Calculated properties

At the r²SCAN+U level, rhombohedral calcium chromium fluoride (CaCrF6) (space group R-3) (element: Li) shows a mean binding energy of lithium in the interstices of 5.08 eV atom⁻¹, an average Li intercalation voltage of 5.08 V, a ΔV/V_0 on Li insertion of 1.0 %, an inserted Li per f.u. of 1 and an energy of the Li-filled structure relative to competing phases of 37 meV/atom.
At the r²SCAN+U level, monoclinic iron titanium fluoride (FeTiF8) (space group C2/m) (element: Li) shows a mean binding energy of lithium in the interstices of 6.64 eV atom⁻¹, an average Li intercalation voltage of 6.64 V, a ΔV/V_0 on Li insertion of 28.2 %, an inserted Li per f.u. of 1 and an energy of the Li-filled structure relative to competing phases of 53 meV/atom.
According to r²SCAN+U, orthorhombic MnGeF8 (space group Imm2) (element: Li) has a mean binding energy of lithium in the interstices of 5.85 eV atom⁻¹, an average Li intercalation voltage of 5.85 V, a ΔV/V_0 on Li insertion of 14.0 %, an inserted Li per f.u. of 1 and an energy of the Li-filled structure relative to competing phases of 36 meV/atom.
According to r²SCAN+U, triclinic calcium molybdenum oxide (CaMoO3) (space group P-1) (element: Li) has a mean binding energy of lithium in the interstices of 1.71 eV atom⁻¹, an average Li intercalation voltage of 1.71 V, a ΔV/V_0 on Li insertion of 2.2 %, an energy of the Li-filled structure relative to competing phases of 50 meV/atom and a maximum strain on full Li insertion of 4.4 %.
According to r²SCAN+U, MgCrO4 (space group Cmcm) (element: Li) has a mean binding energy of lithium in the interstices of 2.97 eV atom⁻¹, an average Li intercalation voltage of 2.97 V, a ΔV/V_0 on Li insertion of 2.0 %, an inserted Li per f.u. of 1 and an energy of the Li-filled structure relative to competing phases of 59 meV/atom.
At the r²SCAN level, alpha-vanadium pentoxide (element: Li) shows a mean binding energy of lithium in the interstices of 3.20 eV atom⁻¹, an average Li intercalation voltage of 3.20 V, a ΔV/V_0 on Li insertion of 11.3 %, an inserted Li per f.u. of 1 and an energy of the Li-filled structure relative to competing phases of 37 meV/atom.
At the r²SCAN+U level, CoF4 (space group I41md) (element: Li) shows a mean binding energy of lithium in the interstices of 6.81 eV atom⁻¹, an average Li intercalation voltage of 6.81 V, a ΔV/V_0 on Li insertion of 11.2 %, an energy of the Li-filled structure relative to competing phases of 57 meV/atom and an average Li insertion potential of 6.81 V.
According to r²SCAN, BiCrO4 (space group I41/amd) has a mean binding energy of lithium in the interstices of 2.52 eV atom⁻¹, a ΔV/V_0 on Li insertion of 6.3 %, an average Li intercalation voltage of 2.52 V, an inserted Li per f.u. of 1 and an energy of the Li-filled structure relative to competing phases of 141 meV/atom.
According to r²SCAN, monoclinic chromium vanadium oxide (CrV2O7) (space group C2/m) (element: Li) has a mean binding energy of lithium in the interstices of 2.75 eV atom⁻¹, an average Li intercalation voltage of 2.75 V, a ΔV/V_0 on Li insertion of -11.7 %, an inserted Li per f.u. of 2 and an energy of the Li-filled structure relative to competing phases of 128 meV/atom.
According to r²SCAN, ε-silver vanadium oxide has a mean binding energy of lithium in the interstices of 2.52 eV atom⁻¹, a ΔV/V_0 on Li insertion of 2.8 %, an average Li intercalation voltage of 2.52 V, an inserted Li per f.u. of 2 and an energy of the Li-filled structure relative to competing phases of 92 meV/atom.